## NaHf₂Nb₂Ge₂O [P4/nmm]
DFT-PBEsol results
mean atomic volume: 17.4 Å^3/atom

## PdZr₇W₁₆O₆₄ [R3]
DFT (r2SCAN) results
mean atomic volume: 17.4 Å^3/atom

## Lu₂Bi₂Te₂O₉Cl₂ [P1]
r2SCAN+U results
mean atomic volume: 16.4 Å^3/atom

## Y₇GeW₈O₃₂ [P1]
r2SCAN+U results
mean atomic volume: 12.5 Å^3/atom

## RbLiBaCaH6 [R3]
DFT (r2SCAN) results
mean atomic volume: 15.6 Å^3/atom

## MgCdZnTeO₆ [Pna2₁]
r2SCAN+rVV10 results
mean atomic volume: 11.8 Å^3/atom

## LiSbS₂ [Pnma]
rev-vdW-DF2 results
mean atomic volume: 22.1 Å^3/atom

## Cu3MoAsSe3 [Pma2]
SCAN results
mean atomic volume: 21.4 Å^3/atom

## Ca₉Y₂O₁₂ [C2/m]
hybrid DFT (HSE06) results
mean atomic volume: 14.5 Å^3/atom

## Ca₇CuZn₈O₁₆ [P2₁]
r2SCANh results
mean atomic volume: 11.6 Å^3/atom

## LiAl₂TaW₂N₆ [C222₁]
DFT (r2SCAN) results
mean atomic volume: 9.2 Å^3/atom

## SrZn₂As₂ [P3̄m1]
DFT (r2SCAN) results
mean atomic volume: 22.4 Å^3/atom

## Ti₅Ru₈Ge₃ [Pm3̄m]
DFT (r2SCAN) results
mean atomic volume: 14.0 Å^3/atom

## TaVNiPt₅ [P4/mmm]
DFT (r2SCAN) results
mean atomic volume: 14.8 Å^3/atom

## Ga₂AlSe₂S₂ [Pnnm]
r2SCAN+rVV10 results
mean atomic volume: 23.4 Å^3/atom

## Rb₂CdZnH₂Te₂ [Pna2₁]
r2SCAN+rVV10 results
mean atomic volume: 27.9 Å^3/atom

## InTiNbO₅ [Pnma], treated as non-magnetic
DFT (r2SCAN) results
mean atomic volume: 14.3 Å^3/atom

## Ag₆Hg₃In₂ [P3̄]
DFT (r2SCAN) results
mean atomic volume: 20.5 Å^3/atom

## Ta4Rh13Pt3 [P4/mmm]
DFT (r2SCAN) results
mean atomic volume: 14.5 Å^3/atom

## Mg₃Rh₂Pt₂Hg₂H [I4/mmm]
DFT-PBEsol results
mean atomic volume: 14.9 Å^3/atom

## IrSbI [P-3m1]
r2SCAN+rVV10 results
mean atomic volume: 27.2 Å^3/atom

## Ti₂RuCu [P4/mmm]
DFT (r2SCAN) results
mean atomic volume: 14.3 Å^3/atom

## Rh₃RuO₆ [R3]
DFT (r2SCAN) results
mean atomic volume: 10.6 Å^3/atom

## W₇Fe₁₂Ga₆ [R3̄m]
DFT (r2SCAN) results
mean atomic volume: 13.7 Å^3/atom